First-principles data

According to hybrid DFT (HSE06), the Ga_Si–Ga_Si center in 4H-silicon carbide (remark: another spin is within 0.1 eV) has a net spin moment at charge 0 of 0 μB. At the r2SCAN with HSE06 band edges level, Mg_Ga in triclinic GaLu₅S₉ (P1̄, triclinic) (in the growth that favours it most) shows a formation energy ΔEf with the Fermi level at the center of the bandgap of 0.71 eV. At the r2SCAN+rVV10 level, orthorhombic SnInAg₂S₄(100) (Pmn2₁, orthorhombic) (S termination above 2 Ag and, on the other side, InSnS₂ termination above S) shows an averaged surface energy E_surf of 0.34 J/m^2 and a directionally averaged mean tensile surface stress f of -0.3 N/m. According to r2SCAN with HSE06 band edges, As_Ga in cubic Ga₄As₃P (P4̄3m, cubic) (in the growth that favours it most) (remark: further charges may be stable) has a ΔEf(q = +2) with the Fermi energy at the VBM of 0.50 eV, a ΔEf(q = +1) with the Fermi energy at the VBM of 0.93 eV and a ΔEf(q = 0) with the Fermi energy at the VBM of 1.75 eV. According to DFT (r2SCAN), hexagonal Ni₁₆Zr₃Y₅As₁₂(101̄0) (P6̄2m, hexagonal) (Ni termination above As) has a mean in-plane tensile surface stress of 0.7 N/m. At the r2SCAN with HSE06 band edges level, N_O in tetragonal Hf₃Ba₄O₁₀ (I4/mmm, tetragonal) (site 4c at 0 0.5 0) shows an unpaired electron number in the q = +1 state of 2, an unpaired electron number in the q = 0 state of 1 and an unpaired electron number in the q = -1 state of 0.00. At the DFT (r2SCAN) level, tetragonal Ag₃PdSc₄(100) (P4/mmm, tetragonal) (a half layer of Sc termination above PdAg₃) shows a mean in-plane tensile surface stress of 1.0 N/m. According to r2SCAN+U, a random alloy of Sr₂V₀.₆₂₅Ti₀.₃₇₅O₄ (I4/mmm, tetragonal) has a heat of formation of -3.15 eV per atom. According to r2SCAN+rVV10, triclinic C₃₆H₃₄N₂NiO₆(011̄) (P1̄, triclinic) (H termination above H (out of C₂OH), H, CH, H, H (out of CH₂), C₂H (out of C₃H₂), C (out of CN), N (out of CN), CH (out of C₃H₂), CH (out of CH₂), H, C, C₂O (out of C₂OH) and 3 H, from the bulk band edges) has an electron affinity (EA) of 2.70 eV. According to DFT (r2SCAN), a dilute Bi solute in tetragonal Al₈Mn₄Ho (I4/mmm, tetragonal) (remark: it replaces Al) has an enthalpy of solution at saturation of 2.20 eV and a solute misfit volume of 13.7 Å³ per solute atom. At the DFT (r2SCAN) level, AuCd-type PtMo(101) (Mo termination above Pt) shows a mean in-plane tensile surface stress of 1.7 N/m. According to DFT (r2SCAN), orthorhombic V₂Pt₃S₈(010) (Pbam, orthorhombic) (S termination above Pt and S) has a γ_surf of 0.37 J/m^2. According to DFT (r2SCAN), the (111) surface of cubic ErAl₂ (erbium dialuminide) (Fd3̄m, cubic) (a half layer of Er termination above 3 Al) has an E_vac − EF of 2.74 eV. At the DFT (r2SCAN) level, a random alloy of Zn₀.₆₂₅Mg₀.₃₇₅SiN₂ (Pna2₁, orthorhombic) shows an alloy mixing energy E_mix of -0.9 meV/atom, a regular solution parameter Ω of -0.016 eV per shared site, a density of 4.24 g/cc and a relative volume deviation from Vegard's law of 0.0 %. At the hybrid DFT (HSE06) level, V_Ti in tetragonal SrTiO₃ (strontium titanate) (P4mm, tetragonal) (remark: further charges may be stable; By its imaginary polar vibration the perfect crystal would distort at 0 K, and these numbers are for the undistorted form) shows a (2+/0) level relative to the valence band maximum of 1.03 eV, a (2+/0) level's depth below the conduction band minimum of 2.33 eV, a (0/4-) level relative to the valence band maximum of 1.11 eV and a (0/4-) level's depth below the conduction band minimum of 2.24 eV. According to DFT (r2SCAN), rhombohedral Ta₆C₃N(101̄0) (R3, rhombohedral) (Ta₄C₂N (out of Ta₆C₃N) termination above Ta₆C₃N) has an E_vac − EF of 3.88 eV. According to r2SCAN with HSE06 band edges, Li_Mg in monoclinic Au₂MgF₈ (P2₁/c, monoclinic) (remark: further charges may be stable) has an acceptor ionization energy (0/-) of 1.69 eV and a (0/-) level's depth below the conduction band minimum of 2.49 eV. According to DFT (r2SCAN), the (001) surface of MgMnRh4Ga2 (P4/mmm) (ending in half a plane of MgGa over 2 Rh) has an outward relaxation of surface Ga atoms relative to the slab center of -0.27 Å and an outward relaxation of surface Mg atoms relative to the slab center of 0.00 Å. According to hybrid DFT (HSE06), orthorhombic ZrCa₂S₄(111) (Pbam, orthorhombic) (2 S termination above Ca, from the bulk band edges) has an electron affinity (EA) of 3.67 eV. At the r2SCAN+U level, a random alloy of Sr₂Mo₀.₇₅Ru₀.₂₅O₄ (I4/mmm, tetragonal) (remark: One of its two starts of the spins gave no result, and may have been far lower, so its energies are only upper limits) shows a heat of formation of -2.69 eV per atom. According to r2SCAN+rVV10, rhombohedral In₄HgP₄S(011̄20) (R3m, rhombohedral) (Hg termination above In₄P₄S, from the bulk band edges) has an E_vac − E_VBM of 5.33 eV. According to r2SCAN with HSE06 band edges, Ca on In's site in CaIn2O4 (Fd-3m) (remark: further charges may be stable) has an unpaired electron number in the q = 0 state of 1 and an unpaired electron number in the q = -1 state of 0.00. According to r2SCAN with HSE06 band edges, Y_Ca in rhombohedral Pt₃Ca₂O₈ (R3̄m, rhombohedral) (remark: further charges may be stable) has a (+/0) level relative to the valence band maximum of 1.96 eV and a donor ionization energy (+/0) of 0.95 eV. According to DFT (r2SCAN), monoclinic Ti₃Ba₂O₈(100) (C2/m, monoclinic) (Ba termination above O, from the bulk band edges) has an E_vac − E_VBM of 2.70 eV.